Within MACE-MPA-0 (machine-learned potential), LiHfPtTl in F-43m, No. 216 is found to have a Voigt–Reuss–Hill shear modulus of 58.58 GPa, a VRH Young's modulus of 155.3 GPa, a C11 of 190.1 GPa, a C12 of 128.1 GPa, a C44 of 89.56 GPa and a Hill-averaged Poisson ratio of 0.326.

InScO3 in R32, No. 155 was studied in PET-MAD-S 1.6+D3(BJ) (machine-learned potential), where its Voigt–Reuss–Hill shear modulus equals 77.47 GPa, its VRH Young's modulus equals 203.6 GPa, its C11 equals 308.7 GPa, its C12 equals 161.0 GPa, its C13 equals 119.2 GPa and its C33 equals 249.0 GPa.

Within PET-OMat-S (machine-learned potential), Sc2TiGaC in P4/mmm is found to have a Voigt–Reuss–Hill shear modulus of 88.79 GPa, a VRH Young's modulus of 211.0 GPa, a C11 of 247.0 GPa, a C12 of 24.39 GPa, a C13 of 51.80 GPa and a C33 of 269.1 GPa.

Sc2TiN2 in Immm was studied in PET-OMat-S (machine-learned potential), where its Voigt–Reuss–Hill shear modulus equals 86.38 GPa, its VRH Young's modulus equals 218.2 GPa, its Hill-averaged Poisson ratio equals 0.263, its aggregate compressional wave velocity VP equals 8.005 km s⁻¹, its shear sound speed (polycrystalline) equals 4.540 km s⁻¹ and its Debye temperature derived from elastic moduli equals 636.9 K.